## Ba2CrO5 (space group C2/m)
r2SCAN results
highest polar LO phonon frequency: 976 cm^-1

## Li₂C₂N₈·2H₂O (space group P1̄, #2)
r2SCAN and r2SCAN+rVV10 results
highest polar LO phonon frequency: 3325 cm^-1

## Na2HPO3·5H2O (space group Pmn21)
r2SCAN and r2SCAN+rVV10 results
highest polar LO phonon frequency: 3603 cm^-1

## Al₂SnTe (space group I4̄2d, #122)
r2SCAN and r2SCAN+rVV10 results
highest polar LO phonon frequency: 351 cm^-1

## Ba₂MnNbO₆ (space group I4/mmm, #139)
r2SCAN+U and HSE06 results
highest polar LO phonon frequency: 735 cm^-1

## Zr₂Pt₂AlSb (space group I4̄2d, #122)
r2SCAN results
highest polar LO phonon frequency: 301 cm^-1

## ordered CaTe₀.₂₅Se₀.₇₅ (space group P2/c, #13)
r2SCAN and r2SCAN+rVV10 results
highest polar LO phonon frequency: 261 cm^-1

## Rb2ScSi4O10F (space group I4/m)
r2SCAN results
highest polar LO phonon frequency: 1181 cm^-1

## potassium sodalite (K₄Al₃Si₃O₁₂Cl)
r2SCAN results
highest polar LO phonon frequency: 1086 cm^-1

## Rb2MnSe2 (space group Ibam)
r2SCAN+rVV10 and HSE06 results
highest polar LO phonon frequency: 237 cm^-1

## FeGeSbO₆ (space group P4₂nm, #102)
r2SCAN+U and HSE06 results
highest polar LO phonon frequency: 784 cm^-1

## BaNiN₃ (space group C2/m, #12)
r2SCAN results
highest polar LO phonon frequency: 1985 cm^-1